Simulation summary

Calculations on the reaction Cl* + MoO2Cl2 → MoO2Cl3* (bound by one of its O in the place of that Cl) on chlorinated m-HfO2(-111) (2.3 terminal Cl/nm², 6.9 bridging Cl/nm²) (A = 1.31 nm², P = 10 Pa) with transition-state theory on optB88-vdW//r2SCAN+rVV10 (remark: r2SCAN+rVV10 missed its lab check on sticking probabilities; includes the strain of a crowded layer; the product can fall back, so it assumes a further step that takes 1 s) yield a log10 of the net rate per site in s⁻¹ at 150 °C, ignoring competing reactions of -8.3, a log10 of the net rate per site in s⁻¹ at 250 °C, ignoring competing reactions of -9.3, a log10 of the net rate per site in s⁻¹ at 350 °C, ignoring competing reactions of -9.9 and a log10 of the net rate per site in s⁻¹ at 450 °C, ignoring competing reactions of -10.4.